First-principles data

- Nd2Zr3O8Br2 (Pbcn): r2SCAN+rVV10 modulus of elasticity in shear 43 GPa, Young's modulus (Y) 109 GPa
- La3GdO (Pm-3m), (111) surface: DFT-r2SCAN E$_{vac}$ − E$_{F}$ 3.2 eV
- γ-molybdenum monocarbide(10$\bar{1}$0) surface: DFT-r2SCAN E$_{surf}$ 3.5 J m-2
- K4Al3Si3O12Cl (P-43n): DFT-r2SCAN modulus of elasticity in shear 36 GPa, Young's modulus (Y) 93 GPa
- Nb2MoRu (Fm-3m): DFT-r2SCAN modulus of elasticity in shear 106 GPa, Young's modulus (Y) 276 GPa
- Hf$_{2}$Mn$_{3}$Ir (R$\bar{3}$m): DFT-r2SCAN K$_{0}$ 139 GPa
- Mn$_{17}$Fe$_{12}$ (I$\bar{4}$3m): DFT-r2SCAN maximum on-site magnetic moment 3.74 μB, magnetization 0.183 T, magnitude of the spin polarisation of the Fermi-level density of states 5 %
- Fe$_{4}$AlSi$_{3}$(01$\bar{1}$2) surface (R3): DFT-r2SCAN E$_{surf}$ 2.1 J m-2